First-principles data

- SnGeS₂ in No. 8, (010) facet, 3.9 Å film: HSE06@PBE calculated band gap 1.7 eV